Computed values

When RaSr2Mn2Si4O14 (C2, No. 5) is calculated with HSE06, the sizes of the largest moments within atomic spheres (Mn) is 3.32 μB.